Sc₄InAl in P-6m2 was studied in r2SCAN, where its unit-cell edge length a equals 4.961 Å, its lattice constant c equals 6.241 Å, its ρ_calc equals 4.014 g/cc and its ⟨dNN⟩ equals 2.922 Å.

SrAuSn₃ in I4mm was studied in r2SCAN, where its unit-cell edge length a equals 4.982 Å, its lattice constant c equals 11.20 Å, its ρ_calc equals 7.655 g/cc and its ⟨dNN⟩ equals 2.923 Å.

CsLiMnTe₂ in I-4m2 (-0.8% (001) biaxial strain) was studied in HSE06 (remark: not the ground state), where its unit-cell edge length a equals 4.578 Å, its lattice constant c equals 15.82 Å, its ρ_calc equals 4.507 g/cc, its ⟨dNN⟩ equals 3.032 Å, its shortest Cs nearest-neighbour distance equals 4.009 Å and its maximum first-shell bond length around cesium equals 4.009 Å.

TlSe-type InGaTe2 in I4/mcm was studied in r2SCAN, where its unit-cell edge length a equals 8.539 Å, its lattice constant c equals 6.785 Å, its ρ_calc equals 5.904 g/cc and its ⟨dNN⟩ equals 2.837 Å.

Within HSE06, BeHgZnTe₃ in Imm2 is found to have a unit-cell edge length a of 4.282 Å, a unit-cell edge length b of 4.289 Å, a lattice constant c of 18.67 Å, a ρ_calc of 6.372 g/cc and a ⟨dNN⟩ of 2.599 Å.

Within r2SCAN, Mg₅ZnO₆ in Amm2 is found to have a unit-cell edge length a of 4.203 Å, a unit-cell edge length b of 3.481 Å, a lattice constant c of 18.06 Å, a ρ_calc of 3.555 g/cc and a ⟨dNN⟩ of 2.004 Å.

BaAgGa3 in I4mm was studied in PBEsol, where its unit-cell edge length a equals 4.496 Å, its lattice constant c equals 11.00 Å, its ρ_calc equals 6.786 g/cc and its ⟨dNN⟩ equals 2.798 Å.

Si₂Ge₃C in Imm2 (pressure: 10 GPa) was studied in r2SCAN, where its unit-cell edge length a equals 3.570 Å, its unit-cell edge length b equals 10.85 Å, its lattice constant c equals 5.104 Å, its ρ_calc equals 4.806 g/cc, its ⟨dNN⟩ equals 2.088 Å and its shortest C nearest-neighbour distance equals 1.956 Å.